Calculated properties

Calculations on a (10-11) slab of α-Al2O3 (thickness t = 4.0 Å) with HSE06@PBE yield a valence band maximum below the vacuum level of 8.44 eV. With PW91, we obtain for a (11-20) slab of InGaAlSb3 (P3m1) (thickness t = 6.6 Å) (remark: doubtful: it includes the strain energy of another functional's geometry) a surface energy per unit area of 0.45 J/m^2. Calculations on HfZrGeTiO8 (P2) with DFT (PBEsol) (remark: doubtful: it includes the strain energy of another functional's geometry) yield a formation enthalpy of -2.94 eV per atom. Calculations on a (010) slab of Ga3P2As (Imm2) (thickness t = 11.8 Å) with revPBE (remark: doubtful: it includes the strain energy of another functional's geometry) yield a surface energy per unit area of 0.67 J/m^2. Calculations on a (11-20) slab of Mg2PCl (P3m1) (thickness t = 11.9 Å) with HSE06@PBE yield an electron affinity of 3.18 eV. Calculations on a (010) slab of Sn2GeSi (Cm) (thickness t = 5.5 Å) with r2SCAN+rVV10 (remark: doubtful) yield a DOS near EF (about ±0.2 eV) of 0.507 states/eV per atom. With DFT (PBEsol), we obtain for ZrTi4N5 (Immm) a formation enthalpy of -1.92 eV per atom. Calculations on a neutral In-on-As antisite (site 1 of 5) in In2Ga3As5 (P1) (30-atom cell) with DFT (PBEsol) yield a theoretical energy of the lowest unoccupied state relative to the highest occupied state of 0.000 eV. Calculations on a freestanding sheet of In4Ga2Se5S (Cm) (thickness 1 layer) with PBE+D3(BJ) yield a formation enthalpy of -0.46 eV per atom. With DFT (PBEsol), we obtain for a (0001) slab of Sr3GaN3 (P63/m) (thickness t = 10.7 Å) an electron affinity of 2.81 eV. With r2SCAN meta-GGA, we obtain for neutral antisite iron on the aluminum sublattice (Fe_{Al}) (14-fold site) in ThFe4Al8 (C2/m) (supercell of 26 atoms) an average outward breathing displacement of the defect's nearest neighbours of -0.026 Å and a maximum host-atom displacement of 0.040 Å. Calculations on a (100) slab of Ni2InSb (Pmn21) (thickness t = 7.6 Å) with AM05 yield a workfunction of 4.26 eV. Calculations on a (10-10) slab of Cs5RbCl6 (P-3m1) (thickness t = 12.6 Å) with r2SCAN meta-GGA (remark: doubtful: it includes the strain energy of another functional's geometry) yield a surface energy per unit area of 0.31 J/m^2. With SevenNet-l3i5 (machine-learned potential), we obtain for the (010) surface of Li2Ga2Se3S (Cm) (7.9 Å film) a surface energy per unit area of 0.17 J/m^2. With DFT (PBEsol), we obtain for a (010) slab of W2Co2BP (Pmn21) (thickness t = 11.7 Å) a surface energy per unit area of 3.04 J/m^2. Calculations on a neutral hafnium monovacancy (V_{Hf}) in CuHf2Sb3 (P-4m2) (supercell of 24 atoms) with DFT (PBE) yield an average outward breathing displacement of the defect's nearest neighbours of -0.018 Å and a maximum host-atom displacement of 0.233 Å.